Experimentally, ZnS (phase not stated) has an ionisation energy of 7.5 eV (photothreshold). We ran GGA-PBE on wurtzite zinc sulfide (11-20) (5.7 Å thick film) and found that its ionization potential is 6.25 eV.
We ran SevenNet-l3i5+D3(BJ) (machine-learned potential) on Ba2OI2 (space group Ibam) and found that its shear modulus (Hill average) is 7.46 GPa, its Young's modulus (Hill average) is 20.33 GPa and its Poisson's ratio (Hill average) is 0.363.
When a (11-20) film of CoPt (about 8 Å thick ({110} on the underlying cubic axes), with Ir for the outermost Co) is calculated with GGA-PBE, the work function is 5.14 eV.
We ran PET-OMat-S (machine-learned potential) on Pb5SSe4 (110) (space group I4/mmm) (9.1 Å thick film) and found that its surface energy is 0.21 J/m².
When O substituting for N (next to 3 Hf and 3 Zr) in Hf2Zr2CN3 (space group R-3m) (1 in 12) is calculated with WC, the density of states within about 0.4 eV of the Fermi level is 0.280 states/eV per atom.
We ran GGA-PBEsol on Al5SbP2As2 (space group P1) and found that its mean distance from Sb to its 4 nearest neighbours is 2.625 Å.
When the (111) surface of Mg3P2 (space group Pn-3m) (3.5 Å film) is calculated with PET-OMAD-S+D3(BJ) (machine-learned potential), the surface energy is 0.84 J/m².
When lanthanum at the barium position (LaBa) in BaMg2Zn2Si3 (space group P-4m2) (1/4 substitution) is calculated with r²SCAN, the density of states within about 0.4 eV of the Fermi level is 0.139 states/eV per atom.
We ran r²SCAN on AlInN2 (space group P-4m2) and found that its volume is 12.8 Å³ per atom.
We ran GGA-PBEsol on Heusler FeCo2In (space group Fm-3m) and found that its mean Fermi velocity is 5.556 10⁵ m/s and its largest spin moment on one atom is 2.776 μB.
When InGaNSb (space group P3m1) is calculated with PET-OMat-S (machine-learned potential), the energy of formation is 0.12 eV per atom.
Measurements on bulk HfO2 (phase not stated) find a smallest direct gap of 5.9 eV. When tetragonal hafnium oxide (100) (7.1 Å thick film) is calculated with HSE06@PBE, the calculated smallest direct gap is 5.593 eV.